* PbCsBr2I (space group No. 123), ε_[110] = +0.8%, uniaxial: GGA-PBEsol (remark: doubtful: the k-mesh, or the interpolation on it, may be too coarse) relative permittivity εr (electronic contribution, averaged over directions) 4.544, mean long-wavelength refractive index 2.132
* BaF2 (space group No. 225), fixed SrF2 cell: GGA-PBEsol relative permittivity εr (electronic contribution, averaged over directions) 2.638, mean long-wavelength refractive index 1.624, optical anisotropy Δn (ne − no) 0.000 [experimental value: unstrained BaF2 (CaF2 structure, Fm-3m): refractive index = 1.474 (at 589 nm); unstrained BaF2 (fluorite, Fm-3m): electronic permittivity = 2.15 (298 K)]
* NaAgLu2O4 (space group I-4m2): GGA-PBEsol relative permittivity εr (electronic contribution, averaged over directions) 4.732
* CoVSi (space group No. 216), -2% equibiaxial strain in (001): GGA-PBEsol (remark: doubtful) relative permittivity εr (electronic contribution, averaged over directions) 28.08, mean long-wavelength refractive index 5.299
* AgKCl2 (space group No. 8): GGA-PBEsol relative permittivity εr (electronic contribution, averaged over directions) 2.827, mean long-wavelength refractive index 1.681
* MgO (space group Fm-3m), +0.8% biaxial strain in the (111) plane: GGA-PBE relative permittivity εr (electronic contribution, averaged over directions) 3.182, mean long-wavelength refractive index 1.784, optical anisotropy Δn (ne − no) -0.005 [experimental value: unstrained MgO (Fm-3m): electronic permittivity = 3.01 (single crystal, two-oscillator Lorentz fit, IR reflectance dispersion analysis); unstrained MgO (periclase, Fm-3m): refractive index = 1.74 (visible light)]
* NbKO3 (space group No. 99): GGA-PBE relative permittivity εr (electronic contribution, averaged over directions) 5.699 [experimental value: NbKO3 (Amm2): electronic permittivity = 4.69]
* alpha-CsCl (space group Pm-3m), at 0.5 GPa: LDA relative permittivity εr (electronic contribution, averaged over directions) 3.212, mean long-wavelength refractive index 1.792, optical anisotropy Δn (ne − no) 0.000 [experimental value: CsCl (B2, Pm-3m) at ambient pressure: refractive index = 1.6398 (at 589 nm); CsCl (Pm-3m) at ambient pressure: electronic permittivity = 2.62]
* tetragonal LiYO2 (space group I41/amd): GGA-PBEsol relative permittivity εr (electronic contribution, averaged over directions) 3.843, mean long-wavelength refractive index 1.960, optical anisotropy Δn (ne − no) 0.015
* HfSiC2 (space group No. 186): GGA-PBEsol (remark: doubtful) relative permittivity εr (electronic contribution, averaged over directions) 12.78, mean long-wavelength refractive index 3.574
* Zn2Na2CSe (space group No. 99): GGA-PBEsol (remark: doubtful) relative permittivity εr (electronic contribution, averaged over directions) 9.147, mean long-wavelength refractive index 3.024
* beta-VLi3O4: PBEsol+D3(BJ) relative permittivity εr (electronic contribution, averaged over directions) 3.240, mean long-wavelength refractive index 1.800
* Cs3BrI2 (space group No. 139), -1.5% equibiaxial strain in (001): GGA-PBE relative permittivity εr (electronic contribution, averaged over directions) 2.814
* rocksalt BaS: LDA relative permittivity εr (electronic contribution, averaged over directions) 5.220, mean long-wavelength refractive index 2.285, optical anisotropy Δn (ne − no) 0.000 [experimental value: electronic permittivity = 4.64 (rock-salt), refractive index = 2.155 (at 589 nm, 298 K)]
* InScN2 (space group No. 123): GGA-PBEsol (remark: doubtful) relative permittivity εr (electronic contribution, averaged over directions) 10.87, mean long-wavelength refractive index 3.298
* Li3Cl2F (space group No. 139): PBE+D3(BJ) relative permittivity εr (electronic contribution, averaged over directions) 2.682, mean long-wavelength refractive index 1.638, optical anisotropy Δn (ne − no) -0.043